Calculated properties

HSE06 hybrid DFT gives Cu3InSe6 (Cmmm) (remark: doubtful: it includes the strain energy of another functional's geometry) a formation energy of -0.04 eV/atom.
PET-MAD-S 1.6 (machine-learned potential) predicts that Pt2AsN3 (P21) has a formation energy of 0.37 eV/atom.